zinc-blende indium(III) antimonide, Mn in an interstitial position, chemical potentials referenced to the elemental phases; rev-vdW-DF2 with HSE06 band edges (remark: an unsure finite-size correction; a lower state may be missing; not checked against measurements); formation energy with Fermi level in mid gap 1.18 eV; most stable charge with Fermi level in mid gap 2 e
cubic S3 Se1 Zn4 (No. 215), C on the Se site, chemically ordered alloy, elemental reservoirs (Δμi = 0 for all species); hybrid DFT (HSE06) (remark: not checked against measurements); formation energy with Fermi level in mid gap 5.66 eV; most stable charge with Fermi level in mid gap -1 e; formation energy with Fermi level at valence band top (charge +4) 4.86 eV; formation energy with Fermi level at valence band top (charge +3) 4.91 eV; formation energy with Fermi level at valence band top (charge +2) 5.37 eV; formation energy with Fermi level at valence band top (charge 0) 6.36 eV
monoclinic Bi1 Sb1 Te3 (No. 10), S on the Te site, ordered alloy, 2n, first shell of 1 Sb plus 2 Bi averaging 3.04 Å, elemental-reservoir limit with zero chemical potential offsets; r2SCAN+rVV10 with HSE06 band edges (remark: an unsure finite-size correction; not checked against measurements); formation energy with Fermi level in mid gap 0.00 eV; most stable charge with Fermi level in mid gap 0.00 e
orthorhombic Mg1 O2 Zn1 (No. 26), B on the Zn site, chemically ordered alloy, elemental reservoirs (Δμi = 0 for all species); hybrid DFT (HSE06) (remark: not checked against measurements); formation energy with Fermi level in mid gap -1.76 eV; most stable charge with Fermi level in mid gap 1 e; formation energy with Fermi level at valence band top (charge +1) -3.69 eV
cubic Al1 As8 Ga7 (No. 216), Se on the As site, site 16e of an ordered alloy, neighbours 1×Al and 3×Ga, ⟨d⟩ = 2.45 Å, all Δμ = 0 (elemental references); hybrid DFT (HSE06) (remark: not checked against measurements); formation energy with Fermi level in mid gap -0.21 eV; most stable charge with Fermi level in mid gap 1 e; formation energy with Fermi level at valence band top (charge +1) -0.95 eV
cubic Sc2O3 (Ia-3), B on O's site, with the pure elements as reservoirs; hybrid DFT (HSE06) (remark: an unsure finite-size correction; not checked against measurements); formation energy with Fermi level in mid gap 5.12 eV; most stable charge with Fermi level in mid gap 5 e; formation energy with Fermi level at valence band top (charge +5) -9.16 eV
tetragonal germanium oxide, Sc on the Ge site, chemical potentials referenced to the elemental phases; r2SCAN with HSE06 band edges (remark: not checked against measurements); formation energy with Fermi level in mid gap -3.42 eV; most stable charge with Fermi level in mid gap -1 e
orthorhombic antimony(III) selenide, N on the Se site, at the 4c position, 3 × Sb at ⟨d⟩ = 2.87 Å, Δμ = 0 for every species exchanged, relative to its elemental phase; hybrid DFT (HSE06) (remark: not checked against measurements); formation energy with Fermi level in mid gap 2.27 eV; most stable charge with Fermi level in mid gap -1 e; formation energy with Fermi level at valence band top (charge +4) 1.69 eV; formation energy with Fermi level at valence band top (charge +2) 2.02 eV; formation energy with Fermi level at valence band top (charge +1) 2.19 eV; formation energy with Fermi level at valence band top (charge -1) 2.99 eV